Calculated properties

With MACE-MPA-0 (machine-learned potential), we obtain for TaSbNbAsO10 (space group Amm2, orthorhombic) a formation energy of -2.02 eV per atom.

Calculations on chlorine on the sulfur site (Cl_{S}) (site 2 of 2) in Zn2SSe (space group R3m, rhombohedral) (1/8 substitution) with PBEsol (remark: doubtful) yield a theoretical widest gap near the Fermi level of 1.183 eV.

Calculations on a (11-20)-oriented surface of HfTaC2 (hafnium tantalum carbide) (space group R-3m, rhombohedral) (slab thickness = 7.9 Å) with PBE yield a work function of 3.68 eV.

Calculations on a (110)-oriented surface of Zr2PtCu intermetallic (space group P4/mmm, tetragonal) (slab thickness = 4.7 Å) with PET-OMAD-S (machine-learned potential) yield a surface energy of 1.52 J/m².